First-principles data

gaseous GaH3(NCMe), name: (acetonitrile)trihydridogallium by binary-encounter-Bethe (BEB) theory on G0W0 levels//ωB97X-D3(BJ) (remark: not checked against measurements) → total electron ionization cross section at 10 eV 0.0231 Å², total electron ionization cross section at 12 eV 0.681 Å², total electron ionization cross section at 15 eV 1.82 Å², total electron ionization cross section at 20 eV 4.07 Å², total electron ionization cross section at 30 eV 7.44 Å², total electron ionization cross section at 50 eV 10.3 Å²
gaseous SnMe(OH), name: hydroxo(methyl)tin by binary-encounter-Bethe (BEB) theory on G0W0 levels//ωB97X-D3(BJ) (remark: not checked against measurements) → total electron ionization cross section at 10 eV 0.338 Å², total electron ionization cross section at 12 eV 0.902 Å², total electron ionization cross section at 15 eV 2.15 Å², total electron ionization cross section at 20 eV 4.44 Å², total electron ionization cross section at 30 eV 7.36 Å², total electron ionization cross section at 50 eV 9.48 Å²
gaseous BMe2(NHtBu), name: (tert-butylamino)dimethylborane by binary-encounter-Bethe (BEB) theory on G0W0 levels//ωB97X-D3(BJ) (remark: not checked against measurements) → total electron ionization cross section at 10 eV 0.0497 Å², total electron ionization cross section at 12 eV 0.472 Å², total electron ionization cross section at 15 eV 2.55 Å², total electron ionization cross section at 20 eV 7.78 Å², total electron ionization cross section at 30 eV 15.3 Å², total electron ionization cross section at 50 eV 21.4 Å²
gaseous CoFCl(tmeda), name: chlorofluoro(tetramethylethylenediamine)cobalt by binary-encounter-Bethe (BEB) theory on G0W0 levels//ωB97X-D3(BJ) (remark: not checked against measurements) → total electron ionization cross section at 10 eV 0.174 Å², total electron ionization cross section at 12 eV 0.990 Å², total electron ionization cross section at 15 eV 3.26 Å², total electron ionization cross section at 20 eV 8.93 Å², total electron ionization cross section at 30 eV 18.1 Å², total electron ionization cross section at 50 eV 26.5 Å²
gaseous CH2Cl, name: chloromethyl radical by binary-encounter-Bethe (BEB) theory on G0W0 levels//ωB97X-D3(BJ) (remark: not checked against measurements) → total electron ionization cross section at 10 eV 0.0906 Å², total electron ionization cross section at 12 eV 0.269 Å², total electron ionization cross section at 15 eV 0.930 Å², total electron ionization cross section at 20 eV 2.34 Å², total electron ionization cross section at 30 eV 4.38 Å², total electron ionization cross section at 50 eV 6.01 Å²
gaseous TiH2F, name: fluorodihydridotitanium by binary-encounter-Bethe (BEB) theory on G0W0 levels//ωB97X-D3(BJ) (remark: not checked against measurements; an electronic state is unsure) → total electron ionization cross section at 10 eV 0.0287 Å², total electron ionization cross section at 12 eV 0.260 Å², total electron ionization cross section at 15 eV 0.993 Å², total electron ionization cross section at 20 eV 2.32 Å², total electron ionization cross section at 30 eV 4.03 Å², total electron ionization cross section at 50 eV 5.38 Å²
gaseous CH3I, name: iodomethane by binary-encounter-Bethe (BEB) theory on G0W0 levels//ωB97X-D3(BJ) (remark: not checked against measurements) → total electron ionization cross section at 10 eV 0.122 Å², total electron ionization cross section at 12 eV 0.984 Å², total electron ionization cross section at 15 eV 2.34 Å², total electron ionization cross section at 20 eV 4.48 Å², total electron ionization cross section at 30 eV 7.13 Å², total electron ionization cross section at 50 eV 8.75 Å²
gaseous ScCl2(NEt2), name: dichloro(diethylamido)scandium by binary-encounter-Bethe (BEB) theory on G0W0 levels//ωB97X-D3(BJ) (remark: not checked against measurements) → total electron ionization cross section at 10 eV 0.204 Å², total electron ionization cross section at 12 eV 0.949 Å², total electron ionization cross section at 15 eV 3.92 Å², total electron ionization cross section at 20 eV 9.49 Å², total electron ionization cross section at 30 eV 17.3 Å², total electron ionization cross section at 50 eV 23.4 Å²